Simulation summary

[PBE0-D3(BJ)//ωB97X-D3(BJ)] reaction CoF(CO)2(g) + e⁻ → CoF(CO)⁺(g) + CO(g) + 2e⁻ (remark: not checked against measurements): thermochemical threshold at 0 K = 9.78 eV